Calculations on BaTe3O7 (space group P21/c) with strained cells' stresses (r2SCAN) yield an AMSET input longitudinal modulus of 64 GPa. With strained cells' stresses (r2SCAN), we obtain for Ga4GeSb2Se (space group I-4) (temperature: 600, bands: hse06, carriers: electrons, doping: 19) an AMSET input longitudinal modulus of 103 GPa. Calculations on VCuO4 (space group No. 74) with strained cells' stresses (r2SCAN+U+rVV10) yield an AMSET input longitudinal modulus of 171 GPa. Calculations on ordered ZnSe0.75S0.25 (space group No. 160) with strained cells' stresses (r2SCAN+rVV10) yield an AMSET input longitudinal modulus of 112 GPa. Calculations on tetradymite (Bi2Te2S) (space group R-3m) (temperature: 600, carriers: holes, doping: 19) with strained cells' stresses (r2SCAN+rVV10) yield an AMSET input longitudinal modulus of 55 GPa. With strained cells' stresses (r2SCAN+rVV10), we obtain for HfGeO3 (space group No. 148) an AMSET input longitudinal modulus of 80 GPa. Calculations on half-Heusler GaLiSi with strained cells' stresses (r2SCAN) yield an AMSET input longitudinal modulus of 141 GPa. Calculations on LuAl3C3 (space group P63/mmc) with strained cells' stresses (r2SCAN+rVV10) yield an AMSET input longitudinal modulus of 380 GPa. With strained cells' stresses (r2SCAN+rVV10), we obtain for AlCd2CuSe2S2 (space group No. 8) an AMSET input longitudinal modulus of 67 GPa. Calculations on Ag2In2Te3Se (space group C2) with strained cells' stresses (r2SCAN+rVV10) yield an AMSET input longitudinal modulus of 64 GPa. Calculations on MoBi6O12 (space group No. 148) with strained cells' stresses (r2SCAN) yield an AMSET input longitudinal modulus of 105 GPa. Calculations on SnHfS3 (space group No. 62) with strained cells' stresses (r2SCAN+rVV10) yield an AMSET input longitudinal modulus of 61 GPa. With strained cells' stresses (r2SCAN+rVV10), we obtain for Zn2CdTe3 (space group No. 9) an AMSET input longitudinal modulus of 76 GPa. Calculations on AlCdSbTe (space group No. 160) (temperature: 600, bands: hse06, carriers: electrons, doping: 19) with strained cells' stresses (r2SCAN+rVV10) yield an AMSET input longitudinal modulus of 79 GPa. With strained cells' stresses (r2SCAN+rVV10), we obtain for zinc blende Ge0.5Si0.5 an AMSET input longitudinal modulus of 171 GPa. With strained cells' stresses (r2SCAN+rVV10), we obtain for Sn2Sb2Te5 (space group No. 164) an AMSET input longitudinal modulus of 67 GPa. Calculations on RbMg4P3 (space group R-3m) with strained cells' stresses (r2SCAN+rVV10) yield an AMSET input longitudinal modulus of 86 GPa. With strained cells' stresses (r2SCAN), we obtain for BaNb8O14 (space group Pbam) an AMSET input longitudinal modulus of 342 GPa. With strained cells' stresses (r2SCAN+rVV10), we obtain for chalcopyrite GaLiTe2 an AMSET input longitudinal modulus of 51 GPa. With strained cells' stresses (r2SCAN+rVV10), we obtain for cubic Sn2K2O3 an AMSET input longitudinal modulus of 57 GPa. With strained cells' stresses (r2SCAN+rVV10), we obtain for Cd4CsP3 (space group No. 123) an AMSET input longitudinal modulus of 63 GPa. Calculations on Ga2SiS (space group No. 122) (temperature: 600, carriers: holes, doping: 19) with r²SCAN yield an AMSET input longitudinal modulus of 124 GPa. Calculations on MgZnTeS (space group R3m) with strained cells' stresses (r2SCAN+rVV10) yield an AMSET input longitudinal modulus of 83 GPa. Calculations on BeZn3S4 (space group No. 121) (temperature: 600, bands: hse06, carriers: electrons, doping: 19) with strained cells' stresses (r2SCAN+rVV10) yield an AMSET input longitudinal modulus of 141 GPa.